Computed values

rev-vdW-DF2 gives CHCCHC on Ru(0001) a minimum bond length from adsorbed-species carbon to surface ruthenium of 2.01 angstrom, a longest intra-adsorbate C-C bond length of 1.45 angstrom and a longest carbon-hydrogen bond length in the adsorbate of 1.10 angstrom.